Computed values

methylated a-SiO2 slab modeling SiOCH, bearing 2.8 Si-CH3 groups and 1.4 OH groups per nm², reaction C5HF6O2* + H2 → Hhfac + H* at a full inhibitor layer of hexafluoroacetylacetone (enol) (bound by Hhfac + OH* → C5HO2F6* + H2O; 0.7 per nm²), 1.45 nm² cell, gas at 10 Pa; transition-state theory on r²SCAN+rVV10 (remark: this method missed its lab check on layers' densities and losses; one patch of a glass that a learned potential made; the slab may have a lower form); log10[k_des(product) (s⁻¹)] at 250 °C: 13.0; log10 of the reactive sticking coefficient at 250 °C: -20.4